Formula & System & Method & Remark & Result \\
\hline
gaseous W(CO)4(py) & name: tetracarbonyl(pyridine)tungsten & G0W0@ωB97X-D3(BJ)//ωB97X-D3(BJ) & not checked against measurements & binding energy of occupied level 19, counted from the highest, with levels of like energy grouped 17.5 eV; binding energy of occupied level 20, counted from the highest, with levels of like energy grouped 18.0 eV; binding energy of occupied level 21, counted from the highest, with levels of like energy grouped 18.4 eV; binding energy of occupied level 22, counted from the highest, with levels of like energy grouped 19.0 eV; binding energy of occupied level 23, counted from the highest, with levels of like energy grouped 21.8 eV; binding energy of occupied level 24, counted from the highest, with levels of like energy grouped 25.5 eV \\
amorphous InGaO_x (In/Ga = 2/1) & In atom (bonded to 5 O at 2.04 to 2.32 Å), defect-free, quenched sample 7 & DFT-r2SCAN & such values missed their lab check, which had only other elements; a learned potential made the glass & ¹¹⁵In C_Q 172 MHz; asymmetry η$_{Q}$ of the quadrupole coupling tensor 0.68 \\
baddeleyite (ZrO$_{2}$) & C at an interstitial site, net spin 1 μB at charge +3 and 0 μB at charge +2, in a metastable form at charge +3 & DFT-HSE06 & one charge is never the lowest (negative U) & (3+/2+) charge transition level above the VBM 1.00 eV; (3+/2+) charge transition level below the CBM 4.29 eV \\
substitutional Cl at the Se site in a freestanding 2H-WSe$_{2}$ monolayer under a compressive biaxial strain of 2% & - & DFT-HSE06 & - & equilibrium charge state at midgap 1 e; most positive thermodynamically stable charge 1 e; smallest stable q (signed) -1 e \\
amorphous SiCN:H dielectric whose H atomic fraction is 21% (represented by Si$_{46}$N$_{32}$C$_{26}$H$_{28}$) & reaction Si-H + HBr → Si-Br + H2 of one molecule with one Si-H bond, at one 1.49 Å bond picked for a low transition state, with the attacked Si bonded to 1 H and 3 C, and the leaving H to 1 Si & transition-state theory on r²SCAN+rVV10 & not checked against measurements; the glass is a bond-switching model; this glass's gap and easiest reactions may be those of defects; may be several orders of magnitude too high; no tunnelling or back reaction & intrinsic rate constant at 25 °C with the molecule in place at the bond (log10 of the value in s⁻¹) 0.8; log10(r/s⁻¹) for the per-bond rate r at 25 °C and an equilibrium gas pressure of 1 bar -4.3 \\
cubic SrTiO$_{3}$ & Ir substituting for Ti & r²SCAN with HSE06 band edges & spin-orbit coupling matters here, and is left out; less sure for a partly filled d or f shell; a charge may not be stable; the host's gap is unsure & (2+/1+) charge transition level above the VBM 1.63 eV; (2+/1+) charge transition level below the CBM 1.71 eV; (1+/0) charge transition level above the VBM 1.78 eV; (1+/0) charge transition level below the CBM 1.55 eV; (0/1-) charge transition level above the VBM 1.89 eV; (0/1-) charge transition level below the CBM 1.44 eV \\
Cu_Ti in the outermost atomic layer of Ti(0001) & - & r²SCAN+rVV10 on rescaled rev-vdW-DF2 geometries & the same calculation in rev-vdW-DF2 missed its lab check on pure metals; magnetic, but relaxed without spin & substitutional energy of Cu at the Ti site (μ_Cu and μ_Ti from the pure solids) -0.38 eV; E$_{segr}$ from a like site at 4.5 Å depth to this site (negative if exothermic) -0.54 eV \\
interstitial O beneath the Si-terminated (10$\bar{1}$1) surface of hexagonal MoSi$_{2}$ & the most weakly bound atom of an adsorbed layer of 9.8 O atoms/nm² (7 per cell), with the others left on the surface, most stable site 2.15 to 4.3 Å deep & rev-vdW-DF2 & the layer reconstructs the surface, and other reconstructions may be lower & frequency ν of the softest of the three localized O modes with the host held fixed 297 cm^-1; vibrational wavenumber of O in the frozen host (intermediate mode of three) 469 cm^-1; ν$_{max}$(O) (highest of 3 modes, fixed host) 679 cm^-1 \\